Simulation summary

Compound; System; Method; Remark; Migration barrier in the easiest direction minus the bulk's, plus the segregation energy [eV]
diffusion of the pair of substitutional Mg and a vacancy on Si sites along the (114)[1-10] symmetric tilt grain boundary in C11b MoSi2; -; PBEsol; "not checked against measurements; may be too low, as the bulk's cell is small"; -2.43
diffusion of the Si self-interstitial along the coincidence interface of tetragonal MoSi2(110) with N-terminated TiN(111); 4:9 supercell match, relative rotation 0.1°, with the strain (0.9% and 0.6%) applied to TiN; PBEsol; "the same calculation in r2SCAN missed its lab check; an idealized interface"; -4.93
Rh vacancy diffusion along the Σ3(112)[1-10] symmetric tilt grain boundary in CsCl-type RhAl; -; PBEsol; not checked against measurements; -0.69
diffusion of the Si vacancy along the coincidence interface of tetragonal MoSi2(110) with Ta-terminated WC-type TaN(0001); 4:9 supercell match, relative rotation 0.1°, with the strain (2.8% and 2.5%) applied to TaN; PBEsol; "the same calculation in r2SCAN missed its lab check; an idealized interface"; -0.75